1. amorphous MoO3 with 4.1 OH per nm² (a model of molybdenum's native oxide), carrying the product of O-H* + Mo(NtBu)2(NMe2)2 → O-Mo(NtBu)2(NMe2)* + HNMe2, reaction Mo(NtBu)2(NMe2)* + H2 → MoH(NtBu)(NHtBu)(NMe2)*, 1.46 nm² cell, gas at 10 Pa: transition-state theory on HSE06-D3(BJ)//r2SCAN+rVV10 (remark: not checked against measurements; from a constrained structure, not a true saddle; one patch of a glass that a learned potential made; with estimated vibrations) log10 of the rate constant from the adsorbed state in s⁻¹ at 250 °C 0.4
2. SiOCH, modeled as methylated amorphous SiO2 with 2.8 Si-CH3 and 1.4 OH per nm², reaction O-H* + Ru(EtCp)(NC4H4) → O-Ru(NC4H4)* + EtCpH (Ru(EtCp)(NC4H4) = (ethylcyclopentadienyl)(pyrrolyl)ruthenium), 1.45 nm² cell, gas at 10 Pa: transition-state theory on optB88-vdW//r2SCAN+rVV10 (remark: r2SCAN+rVV10 missed its lab check on sticking probabilities; a lower path may exist; one patch of a glass that a learned potential made; the slab may have a lower form) log10 of the rate constant from the adsorbed state in s⁻¹ at 250 °C -8.9
3. uncovered cubic TaN(100) in a distorted form, reaction aniline → NHPh* + H* (by N-H scission, with the H going to the surface's N), 1.54 nm² cell, gas at 10 Pa: transition-state theory on rev-vdW-DF2//r2SCAN+rVV10 (remark: this method missed its lab check on sticking probabilities; a structure isn't fully relaxed; its electronic state is in doubt; the ideal slab's distortion is peculiar to this cell; with estimated vibrations) log10 of the rate constant from the adsorbed state in s⁻¹ at 250 °C 1.4
4. a-HfO2 (6.7 OH/nm²), reaction O-H* + HfCpCl3 → O-HfCl3* + CpH (HfCpCl3 = trichloro(cyclopentadienyl)hafnium) at a full inhibitor layer of aniline (bound by aniline + OH* → C6H6N* + H2O; 4.2 per nm²), less one molecule per cell,, 1.19 nm² cell, gas at 10 Pa: transition-state theory on optB88-vdW//r2SCAN+rVV10 (remark: not checked against measurements; one patch of a glass that a learned potential made; with estimated vibrations) log10 of the rate constant from the adsorbed state in s⁻¹ at 250 °C -0.6
5. clean (0001) surface of ruthenium, reaction Al(iBu)3 → Al(iBu)2* + iBu* (Al(iBu)3 = triisobutylaluminium) at a full inhibitor layer of aniline (bound by aniline → C6H6N* + ½ H2; 1.9 per nm²), 1.57 nm² cell, gas at 10 Pa: transition-state theory on rev-vdW-DF2//r2SCAN+rVV10 (remark: not checked against measurements; an unconfirmed saddle; with estimated vibrations) log10 of the rate constant from the adsorbed state in s⁻¹ at 250 °C -1.1
6. Si(110), with one H on each top Si atom, reaction Si-H* + Hf(NEtMe)4 → Si-NEtMe* + HfH(NEtMe)3 (Hf(NEtMe)4 = tetrakis(ethylmethylamido)hafnium), 1.25 nm² cell, gas at 10 Pa: transition-state theory on HSE06-D3(BJ)//r2SCAN+rVV10 (remark: r2SCAN+rVV10 missed its lab check on sticking probabilities; crowded by its periodic images; from a constrained structure, not a true saddle; with estimated vibrations) log10 of the rate constant from the adsorbed state in s⁻¹ at 250 °C -1.0
7. TiN(111), with a full layer of O in the places of the next N, and H on one O in three, carrying the product of Ru(chd)(CO)3 → Ru(chd)(CO)2* + CO, reaction Ru(chd)(CO)2* + H2 → RuH(CO)2(chd·H)* (and then RuC8H10O2 leaves to the gas), 0.93 nm² cell, gas at 10 Pa: transition-state theory on rev-vdW-DF2//r2SCAN+rVV10 (remark: not checked against measurements; a higher saddle may lie on the way; an unconfirmed saddle; from a constrained structure, not a true saddle) log10 of the rate constant from the adsorbed state in s⁻¹ at 250 °C 6.9
8. clean (111) surface of copper, reaction [C8H17O3P]H* + Ru(EtCp)2 → [C8H17O3P]Ru(EtCp)* + EtCpH (Ru(EtCp)2 = bis(ethylcyclopentadienyl)ruthenium) at a full inhibitor layer of octylphosphonic acid (bound by OctPO3H2 → PC8H18O3* + ½ H2; 5.4 per nm²), less one molecule per cell,, 1.48 nm² cell, gas at 10 Pa: transition-state theory on optB88-vdW//r2SCAN+rVV10 (remark: not checked against measurements; from a constrained structure, not a true saddle; the reference layer relaxed to a lower form; with estimated vibrations) log10 of the rate constant from the adsorbed state in s⁻¹ at 250 °C -55.6
9. bare Co(0001), reaction [C5H14NSi]* + CoCp(CO)2 → C5H5* + [C5H14NSi]Co(CO)2* (CoCp(CO)2 = dicarbonyl(cyclopentadienyl)cobalt) at a full inhibitor layer of (dimethylamino)trimethylsilane (bound by SiMe3(NMe2) → SiC5H14N* + ½ H2; 2.0 per nm²), less one molecule per cell,, 1.47 nm² cell, gas at 10 Pa: transition-state theory on optB88-vdW//r2SCAN+rVV10 (remark: not checked against measurements; from a constrained structure, not a true saddle; with estimated vibrations) log10 of the rate constant from the adsorbed state in s⁻¹ at 250 °C -12.1
10. Mo(110), with half a layer of O in threefold hollows (2×1), reaction Ru(tmm)(CO)3 → RuC6H6O2* + CO* (Ru(tmm)(CO)3 = tricarbonyl(trimethylenemethane)ruthenium) at a full inhibitor layer of butanethiol (bound by BuSH → C4H9S* + ½ H2; 5.0 per nm²), 1.82 nm² cell, gas at 10 Pa: transition-state theory on rev-vdW-DF2//r2SCAN+rVV10 (remark: not checked against measurements; a structure isn't fully relaxed; from a constrained structure, not a true saddle; with estimated vibrations) log10 of the rate constant from the adsorbed state in s⁻¹ at 250 °C -26.2
11. clean (110) surface of tungsten, reaction [C4H9S]* + Hf(NEtMe)4 → NEtMe* + [C4H9S]Hf(NEtMe)3 (Hf(NEtMe)4 = tetrakis(ethylmethylamido)hafnium) at a full inhibitor layer of butanethiol (bound by BuSH → C4H9S* + ½ H2; 6.1 per nm²), less one molecule per cell,, 1.48 nm² cell, gas at 10 Pa: transition-state theory on rev-vdW-DF2//r2SCAN+rVV10 (remark: not checked against measurements; from a constrained structure, not a true saddle; the reference layer relaxed to a lower form; with estimated vibrations) log10 of the rate constant from the adsorbed state in s⁻¹ at 250 °C -68.2
12. a-Al2O3 (7.2 OH/nm²), reaction SiMe2Cl2 → SiMe2Cl* + Cl* (with one of the surface's OH pulled off it and onto the Si in the product's settled form, so that the unit has no bond to the surface; SiMe2Cl2 = dichlorodimethylsilane), 1.11 nm² cell, gas at 10 Pa: transition-state theory on optB88-vdW//r2SCAN+rVV10 (remark: r2SCAN+rVV10 missed its lab check on sticking probabilities; a lower path may exist; one patch of a glass that a learned potential made; the slab has a lower form; with estimated vibrations) log10 of the rate constant from the adsorbed state in s⁻¹ at 250 °C 1.2
13. Cu2O(100) with 5.6 bridging OH per nm² (a model of copper's native oxide), carrying the product of O-H* + MoO2Br2 → O-MoO2Br* + HBr, reaction MoO2Br* + H2 → MoHOBr(OH)*, 1.43 nm² cell, gas at 10 Pa: transition-state theory on rev-vdW-DF2//r2SCAN+rVV10 (remark: not checked against measurements; a lower path may exist; the path was followed in a higher electronic state; with estimated vibrations) log10 of the rate constant from the adsorbed state in s⁻¹ at 250 °C -4.1
14. amorphous Ta2O5 surface with an OH density of 4.7 nm⁻² and chemisorbed O-Ru(EtCp)* formed when Ru(EtCp)(dmpd) reacts at O-H* and releases Hdmpd, reaction Ru(EtCp)* + H2 → RuH* + EtCpH, 1.27 nm² cell, gas at 10 Pa: transition-state theory on rev-vdW-DF2//r2SCAN+rVV10 (remark: not checked against measurements; a bond of the adsorbed molecule is much longer than in the gas; from a constrained structure, not a true saddle; one patch of a glass that a learned potential made; the precursor's own reaction is doubtful; the slab has a lower form; with estimated vibrations) log10 of the rate constant from the adsorbed state in s⁻¹ at 250 °C 5.4
15. MoOF4-reacted AlN(0001) (N-H* → N-MoOF3*, HF byproduct) with an initial termination of NH2 on 3/4 and NH3 on 1/4 of the top Al sites, reaction MoOF3* + H2 → MoHF3(OH)*, 1.00 nm² cell, gas at 10 Pa: transition-state theory on HSE06-D3(BJ)//r2SCAN+rVV10 (remark: not checked against measurements; the adsorbed and transition states count from slightly different forms of the surface; the polar slab has an unscreened field; the precursor's own reaction is doubtful; the reference surface relaxed to a lower form; with estimated vibrations) log10 of the rate constant from the adsorbed state in s⁻¹ at 250 °C -8.1
16. a-Si2N2O with NH2, OH and NH surface densities of 1.7, 3.4 and 3.4 nm⁻², reaction N-H* + Ru(PhEt)(Et-chd) → N-Ru(Et-chd)(PhEt·H)* (Ru(PhEt)(Et-chd) = (1-ethyl-1,4-cyclohexadiene)(ethylbenzene)ruthenium), 1.18 nm² cell, gas at 10 Pa: transition-state theory on optB88-vdW//r2SCAN+rVV10 (remark: r2SCAN+rVV10 missed its lab check on sticking probabilities; a lower path may exist; crowded by its periodic images; its edge-sharing tetrahedra may be unusually reactive; one patch of a glass that a learned potential made; the slab has a lower form; with estimated vibrations) log10 of the rate constant from the adsorbed state in s⁻¹ at 250 °C -6.2